Crystal  Space group  Functional  Energy of formation [eV per atom]
monoclinic Ba5Si8O21  C2/c  r2SCAN0  -3.25